Simulation summary

Calculations on Ga2In3P2Sb3 (R3m, No. 160) with SOGGA (remark: without LO-TO splitting) yield a maximum zone-center phonon frequency (no LO-TO splitting) of 314 cm-1.

With PET-MAD-S 1.6 (machine-learned potential), we obtain for Co9Ta2Ti (P-3m1, No. 164) ((0001) in-plane biaxial strain of -3%) (remark: without LO-TO splitting) a maximum zone-center phonon frequency (no LO-TO splitting) of 329 cm-1.